{"formula": "Mg2SnZnO4", "sg": "P4/mmm, tetragonal", "xc": "RPBE", "remark": "doubtful: the cell and its end members may not have kept one structure", "ΔE_mix vs. Pm-3m Mg3ZnO4 and Pm-3m Sn3ZnO4 [meV atom⁻¹]": 180.9}